Calculations on Hf3SiC2 in P63/mmc with r2SCAN yield a shear modulus G of 137 GPa and a modulus of elasticity of 332 GPa.
Calculations on ScAl2B6 in Pbam with r2SCAN yield a net spin moment of 0.0 μB/atom.
Calculations on ordered Mg0.75Hg0.25Te in R3m with HSE06 yield a calculated band gap E_g of 1.5 eV.
Calculations on the (112) surface of LiYbSb in Pnma with r²SCAN+rVV10 yield a vacuum work function of 3.5 eV.
Calculations on orthorhombic AgInS2 with HSE06 yield a minimum vertical separation between the two lowest conduction bands near the CBM (HSE06, up to 5 eV) of 1.41 eV.
With r2SCAN, we obtain for alpha′-Ga2S3 in Cc a lattice contribution to the thermal conductivity along a at room temperature (Boltzmann transport, r2SCAN functional) of 8.01 W/(m·K), a b-axis κ_l at room temperature obtained by solving the BTE with the r²SCAN functional of 6.42 W/(m·K), a lattice thermal conductivity along [001] at room temperature obtained by solving the BTE with r2SCAN force constants of 10.76 W/(m·K), a Λ_50 at room temperature (phonon BTE, r2SCAN) of 100.6 nm, a Tr(κ_L)/3 of the isotopically pure material at room temperature (BTE, r2SCAN functional) of 8.09 W/(m·K) and a Γ_4ph/Γ_total of heat-carrying phonons at room temperature (r2SCAN, BTE) of 10.5 %.
With the RPA on formation and cohesion (on r²SCAN's orbitals), we obtain for rock-salt TiN an atomisation energy per atom within the random phase approximation (RPA) of 6.45 eV per atom. As measured, it has a cohesive energy of 305 kcal/mol.
With r2SCAN, we obtain for Ti4CO5 in C2/m a calculated density of 4.34 g/cm³, a decomposition energy (negative if stable) of 51 meV atom⁻¹, an E_coh of 6.80 eV per atom and a density of states at the Fermi energy of 0.38 per eV per atom.
Calculations on Ta2Co3Si in P63/mmc with r2SCAN yield a mean atomic volume of 12 Å³ per atom.
Calculations on K2Ni3Se4 in Fddd with r²SCAN+rVV10 yield a bulk modulus of 31 GPa.
With r2SCAN, we obtain for hexagonal Y2O2S in P-3m1 a mean atomic volume of 16 Å³ per atom.
Calculations on AgHg2InSe4 in I-42m (temperature: 300) with Boltzmann equation in the hybrid HSE06 yield an average phonon broadening relative to mode frequency at room temperature from the BTE with the HSE06 hybrid functional of 4.83 % and a coherence (tunnelling) conductivity normalised to total κ_L at room temperature (HSE06 + BTE) of 10.91 %.
With r2SCAN, we obtain for TiNb3O6 (10-11) in R-3 a surface energy of 0.9 J/m².
Calculations on ThOTe in P4/nmm with r2SCAN yield a bulk modulus of 35 GPa.
Calculations on Zn2InSe4 (211) in I-4 with r²SCAN+rVV10 yield a surface energy of 0.2 J/m².
Calculations on SrSnBr4 in C2/m with HSE06 yield a mean atomic volume of 41 Å³ per atom.